LaAlO3 (lanthanum aluminate) in Imma, orthorhombic, zinc substituting for aluminum, 12.5% Zn doping
functional: DFT (PBEsol)
M_tot per cell: 1 μ_B
largest atomic spin magnetic moment: 0.110 μ_B

GaAl5N6 in R3, rhombohedral, carbon substituting for nitrogen (site 4 of 4), 16.7% C doping
functional: DFT (r2SCAN)
M_tot per cell: 1 μ_B
largest atomic spin magnetic moment: 0.330 μ_B

ilmenite-type LiNbO3 in R-3, Ge substituting for Nb, 1 in 8
functional: DFT (PBE)
M_tot per cell: 1 μ_B
largest atomic spin magnetic moment: 0.214 μ_B

TiWAs2 in Imm2, orthorhombic, neutral vacant arsenic site (next to 2 Ti and 4 W), biaxial ε_∥ = +1% on (010) ≡ {100}_tet, 36 atoms/cell
functional: DFT (PBE)
remark: doubtful
M_tot per cell: 0.216 μ_B
largest atomic spin magnetic moment: 0.024 μ_B

ordered ZnSi0.75Ge0.25N2 in P1, triclinic, carbon substituting for nitrogen (site 6 of 8), 1 out of 16
functional: mBJ
M_tot per cell: 1 μ_B
largest atomic spin magnetic moment: 0.359 μ_B

ordered Si1.5Ge1.5N4 in Pm, monoclinic, aluminum substituting for germanium (site 3 of 3), 8.33% Al doping
functional: PBE+D3(BJ)
remark: doubtful: the moment doesn't fit the electron count, so bands are partly filled on this k-mesh
M_tot per cell: 0.673 μ_B
largest atomic spin magnetic moment: 0.072 μ_B

Ga5Al2As7 in Cm, monoclinic, neutral vacant arsenic site (site 2 of 7), 42 atoms per supercell
functional: DFT (PBEsol)
remark: doubtful
M_tot per cell: 0.331 μ_B
largest atomic spin magnetic moment: 0.037 μ_B

Cs2SiF6 (cesium hexafluorosilicate) in Fm-3m, cubic, antimony substituting for silicon, 1 out of 4
functional: DFT (PBE)
M_tot per cell: 1 μ_B
largest atomic spin magnetic moment: 0.519 μ_B